Formula; Symmetry; Case; Functional; Result
BaSr2O; Fd-3m; neutral O interstitial, 32-atom cell; r2SCAN; largest displacement of a host atom 0.428 Å
Zr2In9; P-3m1; Ta substituting for Zr, 1 in 6; HSE06; mean density of states in a window of roughly ±0.4 eV centred on EF 0.352 states/eV per atom
MgNb2Ir2; P4/mbm; Hf-on-Nb substitution, 1 out of 12; r2SCAN; "a-axis length 7.610 Å; lattice constant c 3.001 Å; average nearest-neighbor distance at the 12-coordinate dopant site 2.943 Å; volumetric strain based on volume per atom 0.435 %"
SnSi5N8; Pm; In-on-Si substitution (site 5 of 5), 1 out of 10; LMBJ; "total spin moment ms of the cell 1 μ_B; largest single-site spin moment (m_max) 0.568 μ_B"
V4C3Si; P6_3/mmc; -; r2SCAN; formation energy -0.61 eV atom⁻¹
Mg2Pd3Sn; P-3m1; -; PBEsol; lowest zone-center optical phonon frequency (negative if imaginary) 85.98 cm-1
V2MoPd; -; slab cut parallel to the (110) plane, thickness ≈ 11 Å, Pt substituted for the outermost Pd; HISS; mean density of states in a window of roughly ±0.2 eV centred on EF 0.562 states/eV per atom
alpha-BaHfP2O8; -; -; r2SCAN; cell volume per atom 14.8 Å³/atom